Computed values

- silylated SiO₂ (α-cristobalite, (101) face) with 2.4 –OSi(CH₃)₃ and 2.4 residual OH per nm², N atom (in a molecule with no bond to the surface; bonded to H and 2 C) of intact adsorbed imidazole, coverage 0.61 per nm²: PBEsol ΔSCF on r2SCAN+rVV10 geometries (remark: not checked against measurements; one of several forms of this termination) core-level N 1s binding-energy shift (relative to N bonded to H and 2 C in gaseous imidazole) -0.81 eV
- p(2×2)-O/Ir(111) (0.25 ML, fcc hollow), N atom (in C10H28N5Ta; bonded to 2 C and Ta; N-C 1.45 to 1.46 Å, N-Ta 2.01 Å; one of 3 alike) of reacted Ta(NMe2)5 (split into C10H28N5Ta (on Ir and O) and 2 × H (on Ir)), coverage 0.98 per nm²: r2SCAN ΔSCF on r2SCAN+rVV10 geometries (remark: not checked against measurements; other products may be lower) core-level N 1s binding-energy shift (relative to N bonded to 2 C and Ta in gaseous Ta(NMe2)5, a mean over 5 such atoms, after adding the adsorbate-free surface's work function) 0.58 eV, initial-state part of the N 1s shift (relative to N bonded to 2 C and Ta in gaseous Ta(NMe2)5, a mean over 5 such atoms, after adding the adsorbate-free surface's work function) 2.08 eV, final-state (screening) part of the N 1s shift (relative to N bonded to 2 C and Ta in gaseous Ta(NMe2)5, a mean over 5 such atoms, after adding the adsorbate-free surface's work function) -1.50 eV
- NH₂/NH-terminated β-Si₃N₄(0001) with 6.0 NH₂ nm⁻² and 6.0 NH nm⁻², N atom (in C8H24N4Ta; bonded to 2 C and Ta; accepting an H bond from N; one of 4 alike) of the adsorbed product of the step N-H* + Ta(NMe2)5 → N-Ta(NMe2)4* + HNMe2, coverage 0.67 per nm²: PBEsol ΔSCF on r2SCAN+rVV10 geometries (remark: not checked against measurements; the product may have lower forms) core-level N 1s binding-energy shift relative to N bonded to 2 C and Ta in gaseous Ta(NMe2)5, a mean over 5 such atoms -1.26 eV
- Al₀.₂₅Ga₀.₇₅N/GaN(0001) with the Al₀.₂₅Ga₀.₇₅N coherently strained to the substrate, N atom (bonded to 1 Al at 1.90 Å and 3 Ga at 1.95 to 2.00 Å; 3.1 Å from the defect's centre; 6.1 Å into the Al0.25Ga0.75N from the interface at the Ga face (0001) of GaN) at an N vacancy (charge 0; spin moment 1 μB; 6.1 Å into the Al0.25Ga0.75N from the interface at the Ga face (0001) of GaN) in a stack: PBEsol ΔSCF on HSE06 geometries (remark: atoms' shifts narrowly missed their lab check; one small model of the interface; the alloy is an ordered stand-in; the mean of any spin-split line) ΔBE (N 1s, same atom, with defect minus without) -0.01 eV
- Si₃N₄ on polar Al₀.₂₅Ga₀.₇₅N surfaces, N atom (bonded to 4 Si at 1.78 to 1.96 Å; 2.1 Å from the defect's centre; 4.1 Å into the amorphous Si3N4 from the interface at the N face (000-1) of Al0.25Ga0.75N) at an N vacancy (charge +3; 4.0 Å into the amorphous Si3N4 from the interface at the N face (000-1) of Al0.25Ga0.75N) in a stack: PBEsol ΔSCF on HSE06 geometries (remark: atoms' shifts narrowly missed their lab check; one small model of the interface) ΔBE (N 1s, same atom, with defect minus without) 2.54 eV, initial-state N 1s binding energy shift relative to the same atom in the defect-free structure 2.89 eV, final-state component of the N 1s CLS vs. the same atom in the defect-free cell -0.35 eV
- adsorbate-free Ru (0001) facet, N atom (bonded to 2 C and Zr, and to Ru of the surface; one of 3 alike) of intact adsorbed Zr(NEtMe)4, coverage 0.63 per nm²: PBEsol ΔSCF on r2SCAN+rVV10 geometries (remark: not checked against measurements) core-level N 1s binding-energy shift (relative to N bonded to 2 C and Zr in gaseous Zr(NEtMe)4, after adding the adsorbate-free surface's work function) 1.03 eV
- clean Ge(100)-p(2×2) with buckled dimers, N atom (in C6H14N; bonded to 2 C, and to Ge of the surface) of the adsorbed product of the step SiH3(NiPr2) → SiH3* + NiPr2*, coverage 0.78 per nm²: PBEsol ΔSCF on r2SCAN+rVV10 geometries (remark: not checked against measurements; the product may have lower forms) N 1s core-level shift with respect to gaseous SiH₃(NiPr₂) (its N bound to 2 C and Si) -1.36 eV
- monoclinic ZrO2(010) between TiN(001) electrodes with 5.5 more O per nm², N atom (bonded to 1 C at 1.32 Å and 5 Ti at 2.26 to 2.46 Å; bonded to the added C; in the electrode's outer plane) at interstitial C (1.3 Å outside the electrode's outer plane) in a stack: LAK ΔSCF on r2SCAN geometries (remark: atoms' shifts narrowly missed their lab check; one small model of the interface) ΔBE (N 1s, same atom, with defect minus without) 1.88 eV
- bare Cu(110), N atom (in NH2; bonded to 2 H, and to 2 Cu of the surface) of the adsorbed product of the step NH3 → NH2* + H* (NH3 dissociates at a bond to H), coverage 0.93 per nm²: PBEsol ΔSCF on r2SCAN+rVV10 geometries (remark: not checked against measurements; the product may have lower forms) EB(N 1s) + Φ(adsorbate-free surface) − EB(N 1s of N bonded to 3 H in gas-phase NH₃) -3.27 eV
- GaN, Ru in an interstitial position (Ruᵢ), charge 0, atom: N with 1 Ru at 1.82 Å and 2 Ga at 1.85 to 1.92 Å, 1.8 Å from the defect: PBEsol ΔSCF on r2SCAN geometries (remark: such values missed their lab check; the ground state's spin is unsure; less sure, as charge may have moved towards the hole) EB(N 1s) − EB(N 1s, perfect crystal) -0.61 eV
- BN (F-43m), C on B's site next to Mg on B's site, charge -2, atom: N with 1 C at 1.41 Å, 2 B at 1.50 to 1.52 Å and 1 Mg at 1.82 Å, 1.4 Å from the defect: r2SCAN ΔSCF (remark: such values missed their lab check) EB(N 1s) − EB(N 1s, perfect crystal) -1.66 eV, initial-state contribution to the N 1s core-level shift relative to the perfect crystal -1.87 eV, ΔEB(N 1s) due to final-state effects (vs. the pristine host) 0.21 eV
- Al₂O₃-covered GaN(0001), N atom (bonded to 4 Ga at 1.88 to 2.10 Å; 2.5 Å from the defect's centre; 3.6 Å into the GaN from the interface at the Ga face (0001) of GaN) at a Ga vacancy (charge -3; 6.1 Å into the GaN from the interface at the Ga face (0001) of GaN) in a stack: r2SCAN ΔSCF on HSE06 geometries (remark: atoms' shifts narrowly missed their lab check; one small model of the interface; the glass has partly ordered; not converged with the cell's size) ΔBE (N 1s, same atom, with defect minus without) -1.63 eV
- pristine NiSi(010) in the Pnma setting with b as the smallest lattice parameter, N atom (bonded to 2 C and Hf; one of 2 alike) of intact adsorbed Hf(NMe2)4, coverage 0.44 per nm²: PBEsol ΔSCF on r2SCAN+rVV10 geometries (remark: not checked against measurements; the thin slab distorts; the surface is metastable, as it has a lower form; partly dissociated, with a bond stretched by over 18%) N 1s CLS (reference: N bonded to 2 C and Hf in gaseous Hf(NMe2)4, adsorbate-free surface WF added) -0.19 eV
- monoclinic-phase HfO₂(001) capacitor with TaN(001) electrodes, N atom (bonded to 1 Al at 1.86 Å and 3 Ta at 2.11 to 2.34 Å; bonded to the added Al; in the electrode's outer plane) at Al on Ta's site (0.3 Å outside the electrode's outer plane) in a stack: PBEsol ΔSCF on r2SCAN geometries (remark: atoms' shifts narrowly missed their lab check; one small model of the interface; the stack has a lower, rebuilt form; includes a wider rearrangement of the stack) ΔBE (N 1s, same atom, with defect minus without) -0.72 eV, initial-state N 1s binding energy shift relative to the same atom in the defect-free structure -0.85 eV, final-state component of the N 1s CLS vs. the same atom in the defect-free cell 0.13 eV
- wurtzite AlN (P63mc), Ga on Al's site next to Zn on Al's site, charge -1, atom: N with 2 Al at 1.84 Å, 1 Ga at 1.91 Å and 1 Zn at 2.01 Å, 1.9 Å from the defect: HSE06 ΔSCF on r2SCAN geometries (remark: such values missed their lab check) EB(N 1s) − EB(N 1s, perfect crystal) -0.95 eV
- Al₂SiO₅-covered GaN(0001), N atom (bonded to 3 Ga at 1.93 to 1.95 Å and 1 Ge at 2.03 Å; bonded to the added Ge; 1.6 Å into the GaN from the interface at the Ga face (0001) of GaN) at a Ga dangling bond (backed by three N) with Ge in place of the Ga (charge 0; 0.6 Å into the GaN from the interface at the Ga face (0001) of GaN) in a stack: HSE06 ΔSCF (remark: atoms' shifts narrowly missed their lab check; one small model of the interface) ΔBE (N 1s, same atom, with defect minus without) -0.01 eV